First-principles data

LiBaGaBi2 (I-4m2), on the lattice of LiBaAlBi2 | LDA | calculated energy gap: 0.0 eV
ordered Mg0.5Cd0.25Zn0.25S (R3m, rhombohedral) | r2SCAN | V/N: 23 Å^3/atom
KLi2O4V (I-42m, tetragonal) | SOGGA11 (remark: doubtful: it relaxed to a cell whose proportions differ from the given one's by over 8%) | formation energy: -2.0 eV per atom
AlNiP (P63/mmc, hexagonal) | PBEsol+DMFT | calculated energy gap: 0.0 eV
SiTa (Pnma, orthorhombic), uniaxial strain ∥ [001]: +1%, transverse dimensions constant | HSEsol+SOC | calculated energy gap: 0.0 eV
AsBa2NZn (P21/m, monoclinic) | PET-OMat-S (machine-learned potential) | V/N: 27 Å^3/atom
IrMnRhSn (Pmmm, orthorhombic) | MACE-MPA-0 (machine-learned potential) (remark: not the ground state) | formation energy: -0.3 eV per atom
Cd6S5Te (P1, triclinic) | PET-OMat-S (machine-learned potential) | bulk modulus B: 55 GPa
HfSe4Sr2 (Pbam, orthorhombic), lattice fixed to that of Sr2HfS4 | RS-DDH+SOC | calculated energy gap: 1.6 eV
ordered InP0.8As0.2 (I-4, tetragonal) | PBEsol | transverse sound velocity vt of the polycrystalline aggregate: 2.507 km s⁻¹ | θD from the mean sound velocity: 281.4 K
ordered Sr0.5Ca0.5AuP (Imm2, orthorhombic) | r²SCAN+SOC | formation energy referenced to the P63/mmc phases of SrAuP and CaAuP: 10.25 meV per atom
Mn2Ni9Pt (P-3m1, trigonal) | PBEsol | density of electronic states g(E) within roughly 0.4 eV on either side of the Fermi level: 1.302 states/eV per atom | spin polarization ratio near the Fermi energy: -14.57 % | max. atomic spin moment ms: 3.213 μB
Co2Ge2Ni (P3m1, trigonal) | PBEsol | V/N: 12 Å^3/atom
Mg2OS3 (P21, monoclinic) | r²SCAN+D3(BJ)-ATM | hole effective mass (harmonic mean over directions): 1.052 m_e | maximum phonon frequency at Γ (simulation cell): 633.6 cm^-1 | formation energy referenced to the Pa-3 phases of MgO2 and MgS2: 48.84 meV per atom
ordered Al2Si0.5Ge1.5O7 (R-3m, rhombohedral) | LDA | hole effective mass (harmonic mean over directions): 1.117 m_e
Li5PS (P4/mmm, tetragonal), +1.6% uniaxial deformation along [001] | PBEsol | V/N: 14 Å^3/atom
CaSr2Zn (P4mm, tetragonal) | PBEsol | density of electronic states g(E) within roughly 0.2 eV on either side of the Fermi level: 0.890 states/eV per atom | ⟨vF⟩: 3.338 10⁵ m/s | polycrystalline shear modulus in the Voigt-Reuss-Hill approximation: 13.33 GPa | aggregate Young's modulus Y (VRH): 32.67 GPa | c11: 40.03 GPa | c12: 6.97 GPa
AlBSb2 (P-4m2, tetragonal) | r2SCAN | V/N: 24 Å^3/atom
AsBaO6V (P312, trigonal) | r2SCAN (remark: without LO-TO splitting) | highest-frequency Γ mode without LO–TO splitting: 735 cm^-1
Ca2O6ScTa (R-3, rhombohedral) | SevenNet-0 (machine-learned potential) | formation energy: -3.2 eV per atom
BeTe4Zn3 (P-43m, cubic), -3% (001) biaxial strain | CAM-B3LYP | calculated energy gap: 5.1 eV
AuSbSn2 (R-3m, rhombohedral), +2% (0001) biaxial strain | PBEsol (remark: without LO-TO splitting) | highest-frequency Γ mode without LO–TO splitting: 121 cm^-1
ordered Be2Zn0.5Cd0.5Se3 (P1, triclinic) | PBEsol | total (electronic + ionic) dielectric constant: 9
Nb2C (Pnnm) | PBEsol | electron-phonon interaction constant lambda: 0.313 | electron mean free path λ (300 K): 7.744 nm